Calculated properties

amorphous InGaZnO4, Zn atom (bonded to 4 O; 2.78 Å from the defect) at an O vacancy holding one H (charge +1; as H on metal; the missing O was bonded to 1 Ga and 2 Zn; nearest metals Zn at 1.9 Å, Zn at 2.1 Å, Ga at 2.1 Å, Zn at 2.8 Å and In at 3.3 Å) by HSE06 on r2SCAN geometries (remark: such values missed their lab check; a learned potential made the glass; includes a lasting rearrangement of the glass) => ⁶⁷Zn quadrupolar coupling constant C_Q 8.5 MHz
amorphous SiO2 with 4.1 OH/nm², reaction [C7H17NO2Si]H* + MoO2Cl2 → [C7H17NO2Si]MoO2Cl* + HCl at a full inhibitor layer of (3-aminopropyl)triethoxysilane (bound by APTES + H* → SiC7H18NO2* + C2H6O; 1.4 per nm²), less one molecule per cell,, 1.45 nm² supercell, gas pressure 10 Pa by transition-state theory on rev-vdW-DF2//r2SCAN+rVV10 (remark: not checked against measurements; one patch of a glass that a learned potential made; the slab has a lower form; with estimated vibrations) => Arrhenius Ea of the reaction from the adsorbed state at 400 °C 1.21 eV, decadic logarithm of the rate coefficient in s⁻¹ for reaction out of the adsorbed state at 400 °C 5.0, log10(k_−1/s⁻¹) for the reverse step at 400 °C 11.8, log10 of the reaction probability per surface collision at 400 °C -6.5